Within r²SCAN on r²SCAN+rVV10 geometries, gadolinium substituted on the zirconium site at the 180° domain wall on (100) in ferroelectric Pca2_1 ZrO2 (with the tetragonal pattern reversed and the polar layers in register, charge -1, defect at (0, 0, 0) of the non-polar parent's cell, one defect per 51 Å² of wall) (remark: not checked against measurements; uncorrected for its images' field, which can attract the wall) is found to have a binding energy to the wall (positive if they attract) of 0.163 eV and a size of its energy difference between the two domains of 0.001 eV.